## Ni₄Sb (nickel antimonide) (space group No. 87)
r²SCAN results
net moment: 0.0 μB/atom

## W₅Mn₂B₁₃ (tungsten manganese boride) (space group No. 187)
r²SCAN results
volume: 9 Å³/atom